First-principles data

Within PBEsol, Br on the Se site (6-fold site) in SnNb6Se8 [P-3, #147] (sublattice concentration 1/16) (remark: doubtful: the average over energy may be far from the value at the Fermi level itself, and can even change the other way) is found to have a density of states within about 0.4 eV of the Fermi level of 0.362 states/eV per atom.
a La2AsSe(110) slab [P4/mmm, #123] (15.2 Å thick) was studied in HISS (remark: doubtful), where its density of states within about 0.2 eV of the Fermi level equals 0.335 states/eV per atom.
a TaCs2F2Br4(110) slab [C2/m, #12] (12.2 Å thick) was studied in WC, where its density of states within about 0.2 eV of the Fermi level equals 0.543 states/eV per atom.
NbZr3C2N2 [R-3m, #166] was studied in PBEsol (remark: without LO-TO splitting), where its highest zone-center phonon frequency equals 643 cm⁻¹.
Within HSE06, a Ga2GeSe(110) slab [I-42d, #122] (8.1 Å thick) is found to have a computed band gap of 1.43 eV.
Within HISS, a PtSrTeO6(11-20) slab [P312, #149] (10.5 Å thick) is found to have a computed smallest direct gap of 3.085 eV.
an Ir(10-11) slab [R-3m, #166] (11.7 Å thick) was studied in WC, where its density of states within about 0.2 eV of the Fermi level equals 1.266 states/eV per atom.
Within r²SCAN, the neutral Ga vacancy (10-fold site) in Ga9Co2Ba [P6/mmm, #191] (supercell size: 24 atoms) is found to have a density of states within about 0.4 eV of the Fermi level of 0.329 states/eV per atom.
The neutral Si vacancy (site 3 of 6) in Si8C7Ge [Pmm2, #25] (64 atoms per supercell, pure elements as reference) was studied in HSE06 (remark: doubtful: it includes the strain energy of another functional's geometry), where its formation energy equals 6.20 eV.
Ni4La2Sb2CN [C2/m, #12] was studied in MACE-MPA-0 (machine-learned potential), where its shear modulus (Hill average) equals 39.74 GPa, its Young's modulus (Hill average) equals 104.7 GPa, its highest zone-centre vibration of the computed cell equals 701.7 cm⁻¹, its energy of mixing from LaNi2SbN and LaNi2SbC in the Cmcm structure equals -5.930 meV/atom, its Poisson's ratio (Hill average) equals 0.318 and its longitudinal speed of sound in a polycrystal equals 4.371 km/s.
Within r²SCAN, Zn substituting for Al in AlSnO3 [P-31m] (1 in 6) is found to have a substitution energy of 6.63 eV.
Within r²SCAN, Y5Ge3 [P63/mcm, #193] is found to have a density of states within about 0.4 eV of the Fermi level of 0.528 states/eV per atom.